With r²SCAN, we obtain for tetragonal MoRu2Ti3(101) [P4/mmm] (11.6 Å film) an E_surf of 2.82 J/m2. Calculations on the (001) surface of Ta3GeSi5 [C2] (19.8 Å film) with SevenNet-l3i5 (machine-learned potential) yield an E_surf of 1.70 J/m2. With HISS, we obtain for tetragonal Cu4P2Y(001) [P42/mnm] (3.7 Å film) (remark: doubtful: it includes the strain energy of another functional's geometry) an E_surf of 1.28 J/m2. Calculations on trigonal Ge2LaNi2Zr(11-20) [P-3m1] (4.2 Å film) with r2SCAN+rVV10 yield an E_surf of 1.78 J/m2. With GGA-PBEsol, we obtain for monoclinic Pt3Sn4(001) [C2/m] (16.2 Å film) an E_surf of 0.94 J/m2. Calculations on C14 Fe2Hf(10-10) [P63/mmc] (4.2 Å film) with r²SCAN yield an E_surf of 2.50 J/m2. With HSE, we obtain for tetragonal As2Nb5Si(101) [I4/mcm] (11.4 Å film) (remark: doubtful: it includes the strain energy of another functional's geometry) an E_surf of 1.92 J/m2. Calculations on rhombohedral Ni3PdSc4(10-10) [R-3m] (3.9 Å film) with r²SCAN yield an E_surf of 1.56 J/m2. Calculations on rhombohedral Cu2NiSr(11-20) [R-3m] (4.1 Å film) with HSE (remark: doubtful: it includes the strain energy of another functional's geometry) yield an E_surf of 1.00 J/m2. With SOGGA, we obtain for rhombohedral Au4InMgSc2(11-20) [R-3m] (9.4 Å film) (remark: doubtful: it includes the strain energy of another functional's geometry) an E_surf of 1.26 J/m2. Calculations on rhombohedral CsS2Sc(11-20) [R3m] (9.6 Å film) with LDA (remark: doubtful: it includes the strain energy of another functional's geometry) yield an E_surf of 0.56 J/m2. Calculations on the (11-20) surface of GaAl3N2P2 [P3m1] (3.5 Å film) with r2SCAN+rVV10 yield an E_surf of 0.59 J/m2. With vdW-DF2, we obtain for monoclinic AlSbTi4(110) [C2/m] (13.6 Å film) (remark: doubtful: it includes the strain energy of another functional's geometry) an E_surf of 1.59 J/m2. Calculations on the (101) surface of Ta5Fe [P4/mmm] (6.0 Å film) with EAM (force field) yield an E_surf of 2.57 J/m2. With GGA-PBEsol, we obtain for rhombohedral Mg2SeTe(11-20) [R-3m] (8.0 Å film) an E_surf of 0.59 J/m2. Calculations on hexagonal N4NbTiZr2(11-20) [P-6m2] (4.6 Å film) with r2SCAN+rVV10 (remark: doubtful: it includes the strain energy of another functional's geometry) yield an E_surf of 2.82 J/m2. Calculations on the (100) surface of Pd4Ag3Ga [I4/mmm] (4.2 Å film) with GGA-PBEsol yield an E_surf of 1.36 J/m2. Calculations on cubic Nb2SnTi(110) [F-43m] (7.0 Å film) with r²SCAN yield an E_surf of 1.84 J/m2. With optPBE-vdW, we obtain for hexagonal Ge2Mo3SiTi3(10-10) [P-62m] (6.0 Å film) (remark: doubtful: it includes the strain energy of another functional's geometry) an E_surf of 2.12 J/m2. Calculations on hexagonal HfMn2(10-10) [P63/mmc] (12.6 Å film) with SevenNet-0 (machine-learned potential) yield an E_surf of 2.05 J/m2. With HSE, we obtain for rhombohedral AgAu2Mg4Rh(11-20) [R-3m] (4.5 Å film) (remark: doubtful: it includes the strain energy of another functional's geometry) an E_surf of 0.96 J/m2. With GGA-PBEsol, we obtain for monoclinic CuGeHf2(001) [P21/m] (14.0 Å film) an E_surf of 2.33 J/m2. With GGA-PBEsol, we obtain for tetragonal Fe4RhTi5(110) [P4/mmm] (6.2 Å film) an E_surf of 2.63 J/m2. Calculations on tetragonal GeScTe(100) [P4/nmm] (13.4 Å film) with GGA-PBEsol yield an E_surf of 1.08 J/m2. Calculations on trigonal Co2Ga2Ge(10-10) [P-3m1] (10.2 Å film) with MACE-MPA-0 (machine-learned potential) yield an E_surf of 1.67 J/m2. Calculations on tetragonal Ag2Al(100) [P4/nmm] (8.6 Å film) with r²SCAN yield an E_surf of 1.02 J/m2. With HSE, we obtain for tetragonal GaNbZr(100) [I4/mmm] (7.6 Å film) (remark: doubtful: it includes the strain energy of another functional's geometry) an E_surf of 2.24 J/m2. With HISS, we obtain for monoclinic BaInPd(001) [C2/m] (17.1 Å film) (remark: doubtful: it includes the strain energy of another functional's geometry) an E_surf of 0.41 J/m2. Calculations on the (001) surface of Nb6Mn5Ru [Immm] (12.9 Å film) with HSE (remark: doubtful: it includes the strain energy of another functional's geometry) yield an E_surf of 3.24 J/m2. Calculations on rhombohedral AgCu2Ni(11-20) [R3m] (5.2 Å film) with MACE-MPA-0 (machine-learned potential) yield an E_surf of 1.22 J/m2. Calculations on the (010) surface of Rb4Au2O [C2/m] (10.8 Å film) with r²SCAN yield an E_surf of 0.25 J/m2. With GGA-PBEsol, we obtain for hexagonal OSrTeZn(11-20) [P63mc] (10.4 Å film) an E_surf of 0.49 J/m2.